hydroxylated m-HfO2(-111) with terminal and bridging OH coverages of 2.3 and 2.3 nm⁻², surface Hf atom (bonded to 6 O, and to I of the adsorbate; 1.6 Å below the adsorbate-free surface's top heavy atom) beside intact adsorbed EtI, surface coverage 0.76 nm⁻² by r²SCAN on r²SCAN+rVV10 geometries => Bader atomic charge q(Hf) in the electronic ground state 2.63 e, Bader atomic charge q(Hf) in the core-hole final state, hole charge counted 2.73 e